Simulation summary

Within r2SCAN meta-GGA, RuPd4Pt5 [#123] is found to have a D(E_F) of 1.47 per eV per atom.
SrCa2Mg2 [P4/mbm] was studied in r2SCAN meta-GGA, where its D(E_F) equals 0.86 per eV per atom.
La8Pd4O21 [#185] was studied in r2SCAN meta-GGA, where its D(E_F) equals 0.58 per eV per atom.
V6RhGe [#200] was studied in r2SCAN meta-GGA, where its D(E_F) equals 1.10 per eV per atom.
FePd15Bi4 [#123] was studied in r2SCAN meta-GGA, where its D(E_F) equals 0.54 per eV per atom.
NbVW [#67] was studied in r2SCAN meta-GGA, where its D(E_F) equals 0.93 per eV per atom.
Within r2SCAN meta-GGA, Zr7Zn [#123] is found to have a D(E_F) of 1.10 per eV per atom.
Within r2SCAN meta-GGA, TaCo6Ga5 [#65] is found to have a D(E_F) of 0.31 per eV per atom.
La3Ni3Zn [#63] was studied in r2SCAN meta-GGA, where its D(E_F) equals 0.74 per eV per atom.
Sr3Ni4P4 [Immm] was studied in r2SCAN meta-GGA, where its D(E_F) equals 0.57 per eV per atom.
Within r2SCAN meta-GGA, Hf4RuRh3 [#123] is found to have a D(E_F) of 0.78 per eV per atom.
SrAl2Ge2 [#164] was studied in r2SCAN meta-GGA, where its D(E_F) equals 0.050 per eV per atom.
Within r2SCAN meta-GGA, Mg4Ni3In8 [#115] is found to have a D(E_F) of 0.45 per eV per atom.
Within r2SCAN meta-GGA, Mn4GeC2As [#187] is found to have a D(E_F) of 0.34 per eV per atom.
Within r2SCAN meta-GGA, MnAl5 [#51] is found to have a D(E_F) of 0.37 per eV per atom.
Within r2SCAN meta-GGA, CeNi [#63] is found to have a D(E_F) of 1.93 per eV per atom.
Within r2SCAN meta-GGA, Zr4AlSnC2 [#187] is found to have a D(E_F) of 0.31 per eV per atom.
Zn2GaF8 [#2] was studied in r²SCAN+rVV10, where its D(E_F) equals 0.41 per eV per atom.
Within r2SCAN meta-GGA, Sc4AgInAl2 [#166] is found to have a D(E_F) of 0.74 per eV per atom.
ZrPd2Au6 [#12] was studied in r2SCAN meta-GGA, where its D(E_F) equals 0.33 per eV per atom.
Zr3GeN2 [#194] was studied in r2SCAN meta-GGA, where its D(E_F) equals 0.30 per eV per atom.
Within r2SCAN meta-GGA, CaLaRhAu [#38] is found to have a D(E_F) of 0.53 per eV per atom.
MgPd3 [#225] was studied in r2SCAN meta-GGA, where its D(E_F) equals 0.27 per eV per atom.
BaSrZnGa [#216] was studied in r2SCAN meta-GGA, where its D(E_F) equals 0.89 per eV per atom.
Ba3Pt4Sb4 [#71] was studied in r²SCAN+rVV10, where its D(E_F) equals 0.32 per eV per atom.
Mn2RhIr [#139] was studied in r2SCAN meta-GGA, where its D(E_F) equals 0.64 per eV per atom.
Ni3Cu4Zn [#12] was studied in r2SCAN meta-GGA, where its D(E_F) equals 0.47 per eV per atom.
Within r2SCAN meta-GGA, Mg8Rh [I4/mmm] is found to have a D(E_F) of 0.31 per eV per atom.
Within r2SCAN meta-GGA, Ho10Mn13C18 [#217] is found to have a D(E_F) of 0.11 per eV per atom.
Ba2Mg15Ag2 [R-3m] was studied in r2SCAN meta-GGA, where its D(E_F) equals 0.50 per eV per atom.
Mn2Pd3Pt [Cmmm] was studied in r2SCAN meta-GGA, where its D(E_F) equals 0.35 per eV per atom.
Within r2SCAN meta-GGA, TiAg4Zn5 [#123] is found to have a D(E_F) of 0.30 per eV per atom.